First-principles data

trigonal CsRbLiInH6 [P3m1], (0001)-plane biaxial strain: +0.8%; r2SCAN; εzz (z normal to the (0001) plane): -0.021 %